According to r²SCAN+rVV10, orthorhombic Sc2S3(111) covered by monoclinic Ni3Sn4(001) (remark: this method failed a lab check: work of separation) has an ideal work of separation of 0.855 J/m².
At the r²SCAN+rVV10 level, Pnnm PtGe2(110) on P2/c MgWO4(110) (remark: this method failed a lab check: work of separation) shows an ideal work of separation of 0.582 J/m².